Relaxed structures from a DFT study of these cases:
- cleavage on the (211) plane of TiC (Fm-3m)
- the (211) surface of TiC (Fm-3m); a cut that shares one atomic plane's atoms between the two sides, with C outermost on one side and Ti on the other

They can include metastable forms, forms that only their symmetry keeps from distorting, and reference structures, such as a clean host or a free molecule. Many lattices were held, and may come from another functional. Learned potentials proposed many of the starting structures, and made any amorphous part.

A slab (18 C and 18 Ti atoms), relaxed in r2SCAN with the first 8 atoms held:
36
Lattice="3.0599 0 0 0 7.4952 0 0 0 27.5" pbc="T T F"
Ti 1.53 0 12.433
C 1.53 3.748 12.433
C 0 1.249 13.317
Ti 0 4.997 13.317
Ti 1.53 2.498 14.2
C 1.53 6.246 14.2
Ti 0 0 15.083
C 0 3.748 15.083
Ti 0 2.592 6.44
C 0 6.391 6.423
C 1.53 3.67 7.049
Ti 1.53 7.446 7.21
C 0 1.301 7.962
Ti 0 5.066 7.962
Ti 1.53 2.516 8.95
C 1.53 6.252 8.876
Ti 0 0.005 9.838
C 0 3.757 9.779
C 1.53 1.249 10.653
Ti 1.53 4.996 10.657
C 0 6.253 11.539
Ti 0 2.51 11.576
Ti 1.53 4.986 15.941
C 1.53 1.243 15.978
Ti 0 2.5 16.86
C 0 6.247 16.863
C 1.53 3.739 17.738
Ti 1.53 7.491 17.678
C 0 1.243 18.64
Ti 0 4.979 18.567
Ti 1.53 2.43 19.554
C 1.53 6.195 19.555
Ti 0 0.049 20.306
C 0 3.825 20.467
C 1.53 1.104 21.094
Ti 1.53 4.903 21.077

A slab (18 C and 18 Ti atoms), relaxed in r2SCAN with the first 10 atoms held:
36
Lattice="3.0599 0 0 0 7.4952 0 0 0 28.4" pbc="T T F"
Ti 1.53 0 12.433
C 1.53 3.748 12.433
C 0 1.249 13.317
Ti 0 4.997 13.317
Ti 1.53 2.498 14.2
C 1.53 6.246 14.2
Ti 0 0 15.083
C 0 3.748 15.083
C 1.53 1.249 15.967
Ti 1.53 4.997 15.967
Ti 0 2.589 6.414
C 1.53 3.735 7.074
Ti 1.53 0.078 7.27
C 0 1.238 7.965
Ti 0 4.933 8.12
C 1.53 6.248 8.793
Ti 1.53 2.5 8.97
C 0 3.755 9.776
Ti 0 7.494 9.822
C 1.53 1.242 10.663
Ti 1.53 4.983 10.717
C 0 6.245 11.534
Ti 0 2.485 11.577
Ti 0 2.497 16.844
C 0 6.247 16.86
C 1.53 3.75 17.723
Ti 1.53 7.494 17.731
C 0 1.243 18.638
Ti 0 4.989 18.585
Ti 1.53 2.476 19.527
C 1.53 6.215 19.503
C 0 3.75 20.384
Ti 0 7.452 20.402
C 1.53 1.133 21.099
Ti 1.53 4.935 21.194
C 0 5.95 22.029

A slab (18 C and 18 Ti atoms), relaxed in r2SCAN with the first 8 atoms held:
36
Lattice="3.0599 0 0 0 7.4952 0 0 0 27.5" pbc="T T F"
Ti 1.529 0 12.433
C 1.529 3.748 12.433
C 3.059 1.249 13.316
Ti 3.059 4.997 13.316
Ti 1.529 2.499 14.199
C 1.529 6.246 14.199
Ti 3.059 0 15.082
C 3.059 3.748 15.082
C 3.059 0.841 6.33
Ti 3.059 2.814 6.342
C 1.529 3.878 7.075
Ti 1.529 0.002 7.223
C 3.059 1.312 7.831
Ti 3.059 4.974 8.193
C 1.529 6.232 8.893
Ti 1.529 2.499 8.955
C 3.059 3.737 9.774
Ti 3.059 7.469 9.818
C 1.529 1.257 10.628
Ti 1.529 4.996 10.732
C 3.059 6.254 11.548
Ti 3.059 2.484 11.58
Ti 1.529 5.011 15.935
C 1.529 1.241 15.967
Ti 3.059 2.499 16.784
C 3.059 6.238 16.887
Ti 1.529 0.026 17.697
C 1.529 3.759 17.741
C 3.059 1.263 18.622
Ti 3.059 4.997 18.56
Ti 1.529 2.522 19.322
C 1.529 6.184 19.684
Ti 3.059 7.493 20.292
C 3.059 3.618 20.44
Ti 1.529 4.682 21.173
C 1.529 6.655 21.185

A slab (18 C and 18 Ti atoms), relaxed in r2SCAN with the first 10 atoms held:
36
Lattice="3.0599 0 0 0 7.4952 0 0 0 28.4" pbc="T T F"
Ti 1.53 0 12.433
C 1.53 3.748 12.433
C 0 1.249 13.317
Ti 0 4.997 13.317
Ti 1.53 2.498 14.2
C 1.53 6.246 14.2
Ti 0 0 15.083
C 0 3.748 15.083
C 1.53 1.249 15.967
Ti 1.53 4.997 15.967
Ti 0 2.597 6.419
C 1.53 3.743 7.078
Ti 1.53 0.086 7.272
C 0 1.245 7.967
Ti 0 4.94 8.122
C 1.53 6.255 8.794
Ti 1.53 2.508 8.975
Ti 0 0.003 9.825
C 0 3.761 9.777
C 1.53 1.246 10.662
Ti 1.53 4.985 10.719
C 0 6.248 11.531
Ti 0 2.487 11.581
C 0 6.248 16.846
Ti 0 2.511 16.853
Ti 1.53 0.008 17.663
C 1.53 3.717 17.771
Ti 0 4.976 18.555
C 0 1.288 18.691
C 1.53 6.217 19.409
Ti 1.53 2.535 19.619
Ti 0 7.468 20.177
C 0 3.9 20.52
Ti 1.53 5.107 21.103
C 1.53 0.953 21.389
C 1.53 7.241 21.831

A slab (18 C and 18 Ti atoms, net moment 2.5 μB), relaxed in r2SCAN with the first 10 atoms held:
36
Lattice="3.0599 0 0 0 7.4952 0 0 0 28.4" pbc="T T F"
Ti 1.53 0 12.433
C 1.53 3.748 12.433
C 0 1.249 13.317
Ti 0 4.997 13.317
Ti 1.53 2.498 14.2
C 1.53 6.246 14.2
Ti 0 0 15.083
C 0 3.748 15.083
C 1.53 1.249 15.967
Ti 1.53 4.997 15.967
Ti 0 2.605 6.417
C 1.53 3.754 7.079
Ti 1.53 0.052 7.273
C 0 1.238 7.956
Ti 0 4.939 8.108
C 1.53 6.254 8.819
Ti 1.53 2.498 8.978
C 0 3.755 9.771
Ti 0 7.488 9.826
C 1.53 1.248 10.657
Ti 1.53 4.989 10.711
C 0 6.246 11.534
Ti 0 2.488 11.58
C 0 6.248 16.845
Ti 0 2.513 16.852
Ti 1.53 0.009 17.664
C 1.53 3.718 17.772
Ti 0 4.978 18.555
C 0 1.289 18.691
C 1.53 6.219 19.41
Ti 1.53 2.539 19.618
Ti 0 7.47 20.179
C 0 3.9 20.52
Ti 1.53 5.108 21.104
C 1.53 0.951 21.394
C 1.53 7.239 21.836
